Simulation summary

4H-SiC, complex of C-site B and F at an interstitial site, 4H polytype, charge +1, spin 1/2, on the quasi-cubic site of C, about Cs symmetry, nucleus: Si with 3 C at 1.84 to 1.87 Å and 1 B at 2.08 Å, 2.08 Å from the atom with the most spin; r2SCAN on HSE06 geometries (remark: the isotropic part lacks core polarization); ²⁹Si isotropic hyperfine coupling constant -41.1 MHz; anisotropic HF interaction constant b for ²⁹Si (defined by A∥ = a + 2b) -27.2 MHz
Si, Mn at an interstitial site, charge +1, spin 2, about C3v symmetry, nucleus: Si with 4 Si at 2.35 to 2.36 Å, 4.75 Å from the atom with the most spin; HSE06 (remark: the isotropic part lacks core polarization); ²⁹Si isotropic hyperfine coupling constant 2.95 MHz; anisotropic HF interaction constant b for ²⁹Si (defined by A∥ = a + 2b) -0.32 MHz
alpha-quartz SiO2 (P3221), F on O's site next to Ge on Si's site, charge 0, spin 1/2, about C1 symmetry, nucleus: Si with 4 O at 1.61 to 1.62 Å, 2.98 Å from the atom with the most spin; r2SCAN on HSE06 geometries (remark: the isotropic part lacks core polarization); ²⁹Si isotropic hyperfine coupling constant 4.73 MHz; anisotropic HF interaction constant b for ²⁹Si (defined by A∥ = a + 2b) 0.44 MHz
beta-Si3N4, Si-site Ti, charge -2, spin 1, about Cs symmetry, nucleus: Si with 4 N at 1.63 to 1.76 Å, 3.0 Å from the atom with the most spin, mean of 2 alike; HSE06 (remark: the isotropic part lacks core polarization); ²⁹Si isotropic hyperfine coupling constant -20.9 MHz; anisotropic HF interaction constant b for ²⁹Si (defined by A∥ = a + 2b) -0.86 MHz
zincblende Si0.5Ge0.5 (F-43m, No. 216), complex of Si-site B and a Si monovacancy, an ordered alloy, charge 0, spin 1/2, about Cs symmetry, nucleus: Si with 4 Ge at 2.40 to 2.41 Å, 2.41 Å from the atom with the most spin, mean of 2 alike; PBEsol on HSE06 geometries (remark: the isotropic part lacks core polarization); ²⁹Si isotropic hyperfine coupling constant -10.5 MHz; anisotropic HF interaction constant b for ²⁹Si (defined by A∥ = a + 2b) -3.86 MHz